First-principles data

Task: estimate the r²SCAN+rVV10 result for SnMgK2I6 (P312, No. 149).
Answer: formation energy -1.2 eV per atom

Q: What does DFT-LDA give for RbBiTi2O6 (Imm2)?
A: The formation energy is -2.7 eV per atom.

Q: What does hybrid DFT (HSE06) give for GaOF (Pnma)?
A: The calculated band gap is 5.1 eV.

Task: estimate the DFT (PBEsol) result for AgCu4Zr (F-43m, No. 216).
Answer: phonon-limited resistivity at 300 K 32 μΩ cm